PET-MAD-S 1.6 (machine-learned potential) predicts that Mg3S2Te (Cm) has a Debye temperature derived from elastic moduli of 289.0 K.